First-principles data

According to r2SCAN ΔSCF on r2SCAN+rVV10 geometries, a Zr atom (bonded to 4 Cl, and to O and Ru of the surface) of intact adsorbed ZrCl4 on Ru(0001) with a quarter monolayer of atomic oxygen adsorbed at hcp hollows in a (2×2) arrangement (coverage 0.99 per nm²) (remark: its lab check passed, but had no case like this; its calibration, in a metal, may not carry over; less sure for a transition metal in a compound) has a core-level Zr 3d5/2 binding energy (from the Fermi level, calibrated to one measured line) of 180.94 eV.
According to r2SCAN, the V_As defect at the 30° Shockley partial with As core in gallium arsenide (GaAs) (space group F-43m) (Burgers vector 1/6⟨112⟩, line along ⟨110⟩, glide plane (111), core structure: glide set, with its core atoms paired along the line, one defect per 16.0 Å of line) (remark: this method missed its lab check in Si; includes the potential of a charged line, which depends on the cell) has a binding energy to the dislocation (positive if they attract, Fermi level at mid-gap, charge -1 at the core and +1 in the bulk) of 1.83 eV, a binding energy to the dislocation (positive if they attract, charge +1) of 1.15 eV and a binding energy to the dislocation (positive if they attract, charge -1) of 2.01 eV.
At the r2SCAN level, an O vacancy with added 2 H near the interface of amorphous HfO2 on amorphous InGaZn4O7 (0.2 Å into the amorphous HfO2 from interface 1) (remark: one site in one model; the defect moves or rebonds away from this site; a lower structure may be missing; the passivant doesn't stay bonded at the defect; not checked against measurements) shows a binding energy (positive if bound) relative to 2 separate atoms of interstitial H 4.7 Å into the amorphous HfO2 (Fermi level at the VBM of amorphous InGaZn4O7) of -1.85 eV, a binding energy (positive if bound) relative to 2 separate atoms of interstitial H 4.7 Å into the amorphous HfO2 (Fermi level at mid-gap of amorphous InGaZn4O7) of -1.85 eV and a binding energy (positive if bound) relative to 2 separate atoms of interstitial H 4.7 Å into the amorphous HfO2 (Fermi level at the CBM of amorphous InGaZn4O7) of -1.85 eV.
At the PBEsol on r2SCAN+rVV10 geometries level, a free-standing HfO₂ slab (parent phase: polar orthorhombic Pca21, orientation: (001), cation layers: 6) (polar axis c, 1×2 cell, with 2 × (OH⁻ added on the positive face and H⁺ added on the negative face), doped with 1 Ce for Hf per 52 Å² cell, dopants in the outermost cation layer at the polarization's negative face) (remark: the same calculation in r2SCAN+rVV10 missed its lab check; includes a lasting rearrangement of the host with the dopants in the middle) shows a segregation energy from the film's middle (negative if favorable) of -0.920 eV per Ce.
According to harmonic transition-state theory on rev-vdW-DF2, the surface step Rh(CH₃C(O)CHC(CH₂)O)(C₂H₄)₂* → Rh(C₂H₄)₂* + CH₃C(O)CHC(CH₂)O* on the Rh(111) surface (remark: this method missed its lab check on barriers) has a log10 of the forward rate constant in s⁻¹ (200 °C) of 9.0, a log10 of the forward rate constant in s⁻¹ (300 °C) of 9.8, a log10 of the forward rate constant in s⁻¹ (400 °C) of 10.4 and a log10 of the backward rate constant in s⁻¹ (300 °C, per site at unit coverages) of 8.9.
At the PBEsol ΔSCF on r2SCAN geometries level, Sn at a substitutional site paired with Te at a substitutional site (SnSi–TeSi) in c-Si (charge +2, atom: Sn with 3 Si at 2.52 Å and 1 Te at 2.83 Å, part of the defect) (remark: such values missed their lab check, which had only other elements; one k-point can split like atoms by about 0.3 eV) shows a core-level Sn 3d binding-energy shift (relative to Sn on Si's site at charge 0) of 1.10 eV.
According to r2SCAN, a Zn atom (bonded to 4 O; 3.75 Å from the defect) at an O vacancy (charge 0; the missing O was bonded to 2 In, 1 Ga and 1 Zn; nearest metals Ga at 1.5 Å, In at 1.9 Å, Zn at 2.0 Å, In at 2.6 Å and Ga at 3.0 Å) in amorphous multicomponent oxide with In, Ga and Zn cations in a mole ratio of 3:1:2 (remark: not checked against measurements; a learned potential made the glass; with the core hole its sign may differ) has an initial-state Zn 1s binding-energy shift (relative to its element's mean in the defect-free film) of -0.13 eV and an initial-state Zn 1s binding-energy shift (relative to the same atom without the defect) of -0.05 eV.
At the HSE06 on r2SCAN geometries level, an O atom (bonded to 1 In, 1 Ga and 1 Zn; 3.57 Å from the defect) at an O vacancy (charge 0; the missing O was bonded to 1 In and 2 Zn; nearest metals In at 1.7 Å, Zn at 1.7 Å, Zn at 2.9 Å, Ga at 3.1 Å and Ga at 3.3 Å) in low-density amorphous InGaZnO₄ (5.24 g/cm³) (remark: such values missed their lab check; a learned potential made the glass) shows a quadrupole coupling C_Q of ¹⁷O of 3.38 MHz.
At the PBEsol level, the step along [1-12] on the (110) surface of Cu (space group Fm-3m) (unreconstructed, one layer high, from the vicinal (11 9 -1) surface with terraces 10.3 Å wide, mean over the Cu atoms with 7 neighbours within 3.03 Å) shows an outward displacement from the bulk site (normal to the vicinal surface) of -0.09 Å, a mean change in its bond lengths from the bulk of -1.8 % and a centre of its occupied d states (relative to the Fermi level) of -2.38 eV.
At the r2SCAN+rVV10 level, the reaction Ru(tmm)(CO)3 → Ru(tmm)(CO)2* + CO (Ru(tmm)(CO)3 = tricarbonyl(trimethylenemethane)ruthenium) on OH-passivated 4H-SiC(0001) (one Si–OH bond per topmost Si) (0.98 nm² cell) (remark: this method missed its lab check on barriers; a higher saddle may lie on the way; on the hexagonally stacked one of this polytype's two terraces) shows an activation barrier (from the adsorbed state) of 1.87 eV and a transition-state energy (relative to the separated reactants) of 1.37 eV.
At the HSE06 level, wurtzite Al₀.₆₇Sc₀.₃₃N with 16.7% Ga on the cation sublattice (stress-free, one quasi-random Al24Sc16Ga8N48 cell) shows a longitudinal sound speed along c at open circuit of 8.30 km/s.
At the r2SCAN level, Cu replacing Re at the I2 fault, (0001) plane, in Re (space group P6₃/mmc) (remark: this method missed its lab check) shows a change in the fault energy per 1% of sites (estimated for a dilute random solution) of 12.9 mJ/m².
According to r2SCAN, cleavage on the (110) plane of In (space group I4/mmm) (body-centred tetragonal structure, cut between atomic planes 2.28 Å apart) (remark: in r2SCAN the structure is unstable, or nearly so, even before it's strained) has a traction (at a rigid opening of 0.15 Å) of 2.50 GPa, a traction (at a rigid opening of 0.3 Å) of 3.93 GPa, a traction (at a rigid opening of 0.45 Å) of 4.67 GPa, a traction (at a rigid opening of 0.6 Å) of 4.82 GPa, a traction (at a rigid opening of 0.8 Å) of 4.57 GPa and a traction (at a rigid opening of 1.05 Å) of 4.02 GPa.
At the RPBE//r2SCAN+rVV10 level, the reaction Al* + 3 F* + 3 CH3OH(g) → Al vacancy + Al(OCH3)3(g) + 3 HF(g) at a top Al atom (originally bonded to 2 O and 2 F) on amorphous Al2O3 with 7.2 F per nm² (1.11 nm² cell) (remark: r2SCAN+rVV10 missed its lab check on which materials etch; one patch of a glass that a learned potential made; the surface is metastable, as it has a lower form) shows an overall reaction energy per atom removed of 3.42 eV.
According to PBEsol, a Cu adatom on W(211) has a distance to the nearest W atom (at the easiest hop's saddle) of 2.50 Å, a height above the clean surface's outermost atom (at the easiest hop's saddle) of 1.28 Å, a Bader charge (at the easiest hop's saddle) of -0.20 e and a magnitude of its Hirshfeld spin moment (at the easiest hop's saddle) of 0.00 μB.
According to PBEsol, TiO₂ (rutile) ((101) film at +0.5% biaxial strain, space group P1, the ideal rutile cell's axes) (remark: not checked against measurements; its symmetry isn't settled; undoped rutile TiO2 comes out much too soft) has a mean polar displacement of Ti along a of 0.000 Å, a mean polar displacement of Ti along b of 0.000 Å, a mean polar displacement of Ti along c of 0.000 Å and an ionic polarization from formal charges of 0.0 μC/cm².